orthorhombic Bi2 O6 Te1 (Cmce) was studied in hybrid DFT (HSE06), where its computed direct band gap equals 2.815 eV.
W2CoPtSi2 (R-3m) was studied in MS-PBEl, where its N(E) within ~0.2 eV of E<sub>F</sub> equals 0.801 states/eV per atom.
tetragonal As1 F5 Fr2 O1 (I4mm) (at 4.5 GPa) was studied in r2SCAN+D3(BJ), where its direction-averaged hole mass m<sub>h</sub> (harmonic mean) equals 1.757 mₑ.
Within OFR2, tetragonal intermetallic MgIr<sub>2</sub>Sn<sub>2</sub> (P4/nmm) (remark: doubtful) is found to have a N(E) within ~0.2 eV of E<sub>F</sub> of 0.294 states/eV per atom.
cubic iron aluminum oxide Fe<sub>6</sub>Al<sub>2</sub>O (Fm-3m) was studied in PET-OMat-S (machine-learned potential) (remark: doubtful: the cell is unstable against strain in DFT), where its bulk elastic modulus equals 66 GPa.
triclinic Cd3 Hg1 S3 Se1 (P1) was studied in HSE03 (remark: doubtful: it includes the strain energy of another functional's geometry), where its energy relative to the Amm2 ordering equals 2.157 meV per atom.
Within hybrid DFT (HSE06), ScB3N4 (P-43m) (P-42m order) is found to have a median of the optical transition energies of 10.41 eV.
chalcopyrite CuGaS2 (I-42d) was studied in B1WC, where its computed direct band gap equals 2.024 eV. Experimentally, it has a band gap of 2.4 eV (chalcopyrite, direct).